DFT results

Formula & Space group & Theory & Slack-model lattice thermal conductivity κ$_{L}$ at room temperature [W/m·K] \\
\hline
AgZn$_{7}$Ta$_{16}$O$_{48}$ & No. 12 & Slack's formula on r²SCAN's elastic constants & 2.2 \\